PdAu2Sb6 (palladium gold antimonide) (P-31m, no. 162), 197Au Mössbauer spectrum
functional: r²SCAN+rVV10
quadrupole splitting ΔE_Q of Au: -0.27 mm/s
V_zz at the Au nucleus: -2.56 ×10²¹ V/m²
(V_xx − V_yy)/V_zz at the Au site: 0.00

CoAuTe2 (R-3m), 197Au Mössbauer spectrum
functional: r²SCAN
quadrupole splitting ΔE_Q of Au: -4.33 mm/s
V_zz at the Au nucleus: -40.8 ×10²¹ V/m²
(V_xx − V_yy)/V_zz at the Au site: 0.00